Calculated properties

| formula | space group | case | theory | result |
|---|---|---|---|---|
| TaMoVCrC₂ | Pm | 1 + 1 superlattice | OFR2 | electronic DOS in a window of about ±0.4 eV centered on the Fermi energy 0.668 states/eV per atom |
| SnAt₂ | - | freestanding sheet, two layers, parallel, At over At | rVV10 | interlayer binding energy Eb of the two sheets 0.188 J/m2 |
| Ru₂CuAl₂ | I4mm | - | PBEsol | electronic DOS in a window of about ±0.4 eV centered on the Fermi energy 0.879 states/eV per atom |
| Hf₂CuPd | Pmm2 | 3 + 3 superlattice | PBEsol | electronic DOS in a window of about ±0.4 eV centered on the Fermi energy 0.584 states/eV per atom |